Simulation summary

Compound & Case & Method & Remark & Intrinsic-atomic-orbital (IAO) charge of N (ground state) [e] \\
\hline
Al2SiO5 on GaN(0001) & N atom (bonded to 1 Ge at 1.80 Å and 3 Ga at 2.00 to 2.08 Å; bonded to the added Ge; 1.5 Å into the GaN from the interface at the Ga face (0001) of GaN) at a Ga dangling bond (backed by three N) with Ge in place of the Ga (charge +2; 1.3 Å into the GaN from the interface at the Ga face (0001) of GaN) in a stack & HSE06 & one small model of the interface & -0.84 \\
Si3N4 on the polar faces of Al0.25Ga0.75N & N atom (bonded to 1 H at 1.01 Å, 1 Al at 1.90 Å and 2 Ga at 1.95 Å; bonded to the added H; 1.5 Å into the Al0.25Ga0.75N from the interface at the metal face (0001) of Al0.25Ga0.75N) at interstitial H (charge +1; 1.4 Å into the Al0.25Ga0.75N from the interface at the metal face (0001) of Al0.25Ga0.75N) in a stack & HSE06 & one small model of the interface & -0.86 \\
coherent epitaxial film of Al$_{0.25}$Ga$_{0.75}$N on the (0001) surface of GaN & N atom (bonded to 1 H at 1.00 Å and 3 Ga at 1.96 Å; bonded to the added H; 1.4 Å into the GaN from the interface at the Ga face (0001) of GaN) at interstitial H (charge +1; 2.4 Å into the GaN from the interface at the Ga face (0001) of GaN) in a stack & HSE06 & one small model of the interface; the alloy is an ordered stand-in & -0.79 \\
Si3N4 on Si(001) & N atom (bonded to 1 H at 1.01 Å and 2 Si at 1.72 to 1.73 Å; bonded to the added H; 0.4 Å into the amorphous Si3N4 from the interface) at interstitial H (charge 0; spin moment 1 μB; 0.3 Å into the Si from the interface) in a stack & HSE06 & one small model of the interface; the H stays a proton, with its electrons on the stack's own atoms & -1.03 \\